compound	symmetry	case	theory	remark	surface energy [J/m²]
monoclinic B11 P1 Si2	Cm, no. 8	(22-1) surface plane	DFT-r2SCAN	may be polar	2.87
hexagonal Be1 S1	P63mc, no. 186	(11-20) surface plane	DFT-r2SCAN	-	0.67
trigonal Al1 Fe1 H6 Na1	P312, no. 149	(2-1-14) surface plane, spin-paired calculation	DFT-r2SCAN	may be polar	0.71
orthorhombic O3 P1 Rb1	Cmcm, no. 63	(111) surface plane	DFT-r2SCAN	-	0.04
Ta2OsC	P63/mmc	(10-10) surface	DFT-r2SCAN	-	2.25
Th2BC	Cmcm	(111) surface	DFT-r2SCAN	-	0.95
WFe7C	I-4m2	(110) surface	DFT-r2SCAN	-	2.43
orthorhombic Au3 Os5 Ta24	C222, no. 21	(001) surface plane	DFT-r2SCAN	-	2.88
tetragonal B2 Ca2 Ni1 Rh5	P4/mbm, no. 127	(111) surface plane	DFT-PBEsol	-	1.83
monoclinic TlGaSe2	C2/c	(11-2) surface	r2SCAN+rVV10	perhaps lowered by a distortion	0.36
hexagonal B4 C3 Ta2 Ti1 W2	P-6m2, no. 187	(10-12) surface plane	DFT-PBEsol	-	3.60
K4CdO3	Imm2	(031) surface	r2SCAN+rVV10	may be polar	0.44
orthorhombic Hg1 Se1 Sn1	Cmme, no. 67	(021) surface plane	r2SCAN+rVV10	-	0.36
orthorhombic Ge1 Hf1 Mn1	Pnma, no. 62	(112) surface plane	DFT-r2SCAN	-	1.78
monoclinic Ca1 Mn1 N3 Nb1	Cc, no. 9	(110) surface plane	DFT-r2SCAN	may be polar	1.42
rhombohedral Ge1 Ir4 Mn3	R-3m, no. 166	(20-25) surface plane	DFT-r2SCAN	-	2.01
orthorhombic Ge1 N2 Ti4	Cmcm, no. 63	(130) surface plane	DFT-r2SCAN	-	1.57
tetragonal Fe6 Mn2 Zr1	I41/amd, no. 141	(105) surface plane	DFT-r2SCAN	-	2.13
trigonal Ga1 Mn6 Nb6 Si4 Zn1	P3, no. 143	(0001) surface plane	DFT-r2SCAN	-	2.29
tetragonal Cd1 In1 Li1 Te4 Zn1	I-4, no. 82	(102) surface plane	DFT-r2SCAN	-	0.33
Mn2CuGa	P4/mmm	(101) surface	DFT-r2SCAN	-	1.46
tetragonal Cr1 Nb5 O6	P4/mmm, no. 123	(001) surface plane	DFT-r2SCAN	-	1.81
monoclinic F1 Nb1 O3 Sn1	Cc, no. 9	(001) surface plane	DFT-r2SCAN	-	0.52
hexagonal Mn1 N2 W1	P63/mmc, no. 194	(10-12) surface plane	DFT-r2SCAN	perhaps lowered by a distortion	2.26